{"formula": "O-vacancy defect near the interface of an amorphous HfO2 film on amorphous InGaZnO4", "case": "0.7 Å into the amorphous HfO2 from interface 2, total charge 0, reaction: the O vacancy + H2 → 2 H on its cations", "xc": "r2SCAN+rVV10", "remark": "one path at one site in one model; not checked against measurements", "final-state energy relative to the isolated neutral site and gas-phase H2 [eV]": -0.27}
{"formula": "O-vacancy defect near the interface of an amorphous SiO2 film on amorphous InGaZnO4 (model #2)", "case": "1.2 Å into the amorphous InGaZnO4 from interface 1, total charge 0, reaction: the O vacancy + H2 → 2 H on its cations", "xc": "HSE06 hybrid DFT", "remark": "one path at one site in one model; an end point may not be fully relaxed; the products have a lower arrangement; not checked against measurements", "final-state energy relative to the isolated neutral site and gas-phase H2 [eV]": 0.40}
{"formula": "O-vacancy defect near the interface of an amorphous HfO2 film on amorphous InGaZn4O7", "case": "0.6 Å into the amorphous InGaZn4O7 from interface 1, total charge 0, reaction: the O vacancy + H2 → 2 H on its cations", "xc": "HISS", "remark": "one path at one site in one model; the H2 is bound to the site; the products have a lower arrangement; not checked against measurements", "final-state energy relative to the isolated neutral site and gas-phase H2 [eV]": -0.24}
{"formula": "O-vacancy defect near the interface of an amorphous Al2O3 film on amorphous InGaZnO4", "case": "5.1 Å into the amorphous Al2O3 from interface 1, total charge 0, reaction: the O vacancy + H2 → 2 H on its cations", "xc": "r2SCAN+rVV10", "remark": "one path at one site in one model; not checked against measurements", "final-state energy relative to the isolated neutral site and gas-phase H2 [eV]": -0.20}
{"formula": "regular Ga-O bond near the interface of amorphous Al2O3 on β-Ga2O3(-201)", "case": "1.8 Å into the β-Ga2O3 from interface 1, total charge 0, reaction: Ga-O + H2 → Ga-H + H-O", "xc": "r2SCAN+rVV10", "remark": "one path at one site in one model; an end point may not be fully relaxed; the products have a lower arrangement; not checked against measurements", "final-state energy relative to the isolated neutral site and gas-phase H2 [eV]": 3.01}
{"formula": "ordinary Al–O bond in the vicinity of the interface of amorphous Al2O3 on amorphous InGa3Zn2O8", "case": "1.9 Å into the amorphous Al2O3 from interface 1, total charge 0, reaction: Al-O + H2 → Al-H + H-O", "xc": "r2SCAN meta-GGA", "remark": "one path at one site in one model; the bonds that change differ from those named; the end is hardly a minimum; not checked against measurements", "final-state energy relative to the isolated neutral site and gas-phase H2 [eV]": 2.49}
{"formula": "an O vacancy near the interface of amorphous La2O3 on amorphous SiO2", "case": "1.8 Å into the amorphous La2O3 from interface 1, total charge 0, reaction: the O vacancy + H2 → 2 H on its cations", "xc": "r2SCAN meta-GGA", "remark": "one path at one site in one model; the products have a lower arrangement; a lower spin state wasn't relaxed; not checked against measurements", "final-state energy relative to the isolated neutral site and gas-phase H2 [eV]": -2.23}
{"formula": "O-vacancy defect near the interface of an amorphous HfO2 film on amorphous In2O3", "case": "2.0 Å into the amorphous HfO2 from interface 1, total charge 0, reaction: the O vacancy + H2 → 2 H on its cations", "xc": "HSE06 hybrid DFT", "remark": "one path at one site in one model; the H2 is bound to the site; not checked against measurements", "final-state energy relative to the isolated neutral site and gas-phase H2 [eV]": 0.05}
{"formula": "an O vacancy near the interface of HfO2/SiO2 on Si(001)", "case": "1.1 Å into the amorphous HfO2 from interface 2, the first interface of SiO2 with HfO2, total charge 0, reaction: the O vacancy + H2 → 2 H on its cations", "xc": "HISS", "remark": "one path at one site in one model; the H2 is bound to the site; not checked against measurements", "final-state energy relative to the isolated neutral site and gas-phase H2 [eV]": -1.78}
{"formula": "O-vacancy defect near the interface of an amorphous HfO2 film on amorphous In3GaZn2O8", "case": "2.0 Å into the amorphous In3GaZn2O8 from interface 2, total charge 0, reaction: the O vacancy + H2 → 2 H on its cations", "xc": "r2SCAN+rVV10", "remark": "one path at one site in one model; not checked against measurements", "final-state energy relative to the isolated neutral site and gas-phase H2 [eV]": 0.50}
{"formula": "regular Hf-O bond near the interface of HfO2 on Si(001)", "case": "1.7 Å into the amorphous HfO2 from interface 1, the upper (001) face of Si against HfO2, total charge 0, reaction: among the atoms of Hf-O + H2, a step that breaks Si-O and H-H and forms Si-H, O-Hf and O-H", "xc": "HSE06 hybrid DFT", "remark": "one path at one site in one model; an end point may not be fully relaxed; not checked against measurements", "final-state energy relative to the isolated neutral site and gas-phase H2 [eV]": 1.60}
{"formula": "ordinary Hf–O bond in the vicinity of the interface of amorphous HfO2 on amorphous InGa3Zn2O8", "case": "3.0 Å into the amorphous HfO2 from interface 1, total charge 0, reaction: Hf-O + H2 → Hf-H + H-O", "xc": "HSE06 hybrid DFT", "remark": "one path at one site in one model; the products have a lower arrangement; not checked against measurements", "final-state energy relative to the isolated neutral site and gas-phase H2 [eV]": 1.40}
{"formula": "O-vacancy defect near the interface of an amorphous HfO2 film on amorphous Al2O3", "case": "0.9 Å into the amorphous Al2O3 from interface 1, total charge 0, reaction: the O vacancy + H2 → 2 H on its cations", "xc": "HISS", "remark": "one path at one site in one model; the products have a lower arrangement; not checked against measurements", "final-state energy relative to the isolated neutral site and gas-phase H2 [eV]": -0.51}
{"formula": "O-vacancy defect near the interface of an amorphous ZrO2 film on amorphous Al2O3", "case": "0.1 Å into the amorphous Al2O3 from interface 1, total charge 0, reaction: the O vacancy + H2 → 2 H on its cations", "xc": "r2SCAN meta-GGA", "remark": "one path at one site in one model; not checked against measurements", "final-state energy relative to the isolated neutral site and gas-phase H2 [eV]": -1.64}
{"formula": "O-vacancy defect near the interface of an amorphous Al2O3 film on amorphous In3GaZn2O8", "case": "2.1 Å into the amorphous Al2O3 from interface 2, total charge 0, reaction: the O vacancy + H2 → 2 H on its cations", "xc": "RPBE", "remark": "one path at one site in one model; may include a change elsewhere in the stack; not checked against measurements", "final-state energy relative to the isolated neutral site and gas-phase H2 [eV]": 0.20}
{"formula": "O vacancy near the interface between monoclinic HfO2(001) and amorphous SiO2, HfO2 on top", "case": "1.5 Å into the monoclinic HfO2 from interface 1, total charge 0, reaction: the O vacancy + H2 → 2 H on its cations", "xc": "r2SCAN+rVV10", "remark": "one path at one site in one model; the H2 is bound to the site; not checked against measurements", "final-state energy relative to the isolated neutral site and gas-phase H2 [eV]": -1.62}
{"formula": "V_O near the a-Al2O3/bixbyite-In2O3(001) interface", "case": "1.9 Å into the amorphous Al2O3 from interface 2, total charge 0, reaction: the O vacancy + H2 → 2 H on its cations", "xc": "HISS", "remark": "one path at one site in one model; may include a change elsewhere in the stack; not checked against measurements", "final-state energy relative to the isolated neutral site and gas-phase H2 [eV]": -1.28}
{"formula": "O vacancy in the interfacial region of orthorhombic Hf0.5Zr0.5O2(100) on amorphous Al2O3", "case": "0.0 Å into the amorphous Al2O3 from interface 1, total charge 0, reaction: among the atoms of the O vacancy + H2, a step that breaks Al-H and Al-H and forms Zr-H and Hf-H", "xc": "r2SCAN+rVV10", "remark": "one path at one site in one model; the products have a lower arrangement; not checked against measurements", "final-state energy relative to the isolated neutral site and gas-phase H2 [eV]": -1.22}
{"formula": "V_O near the Al2O3/Al0.25Ga0.75N(0001) interface", "case": "0.8 Å into the amorphous Al2O3 from interface 1, the Ga face, (0001), of Al0.25Ga0.75N against Al2O3, total charge 0, reaction: the O vacancy + H2 → 2 H on its cations", "xc": "RPBE", "remark": "one path at one site in one model; an end point may not be fully relaxed; the path dips below its end; the products have a lower arrangement; not checked against measurements", "final-state energy relative to the isolated neutral site and gas-phase H2 [eV]": 1.27}
{"formula": "near-interface V_O, amorphous Al2O3 on 1L MoS2", "case": "1.5 Å into the amorphous Al2O3 from interface 1, total charge 0, reaction: the O vacancy + H2 → 2 H on its cations", "xc": "RPBE", "remark": "one path at one site in one model; an end point may not be fully relaxed; may include a change elsewhere in the stack; not checked against measurements", "final-state energy relative to the isolated neutral site and gas-phase H2 [eV]": -0.20}
{"formula": "O-vacancy defect near the interface of an amorphous Al2O3 film on amorphous InGaZn4O7", "case": "6.7 Å into the amorphous InGaZn4O7 from interface 2, total charge 0, reaction: the O vacancy + H2 → 2 H on its cations", "xc": "RPBE", "remark": "one path at one site in one model; the products have a lower arrangement; not checked against measurements", "final-state energy relative to the isolated neutral site and gas-phase H2 [eV]": 1.26}
{"formula": "ordinary Si–O bond in the vicinity of the interface of amorphous ZrO2 on amorphous SiO2", "case": "1.4 Å into the amorphous SiO2 from interface 1, total charge 0, reaction: Si-O + H2 → Si-H + H-O", "xc": "HISS", "remark": "one path at one site in one model; the products have a lower arrangement; not checked against measurements", "final-state energy relative to the isolated neutral site and gas-phase H2 [eV]": 3.08}
{"formula": "regular Al-O bond near the interface of Al2O3 on cation-terminated In0.5Ga0.5As(001)", "case": "1.3 Å into the amorphous Al2O3 from interface 1, the upper cation-terminated (001) face of In0.5Ga0.5As against Al2O3, total charge 0, reaction: among the atoms of Al-O + H2, a step that breaks Ga-O, O-Al, O-Al and H-H and forms Ga-H, In-O and O-H", "xc": "HISS", "remark": "one path at one site in one model; not checked against measurements", "final-state energy relative to the isolated neutral site and gas-phase H2 [eV]": 1.29}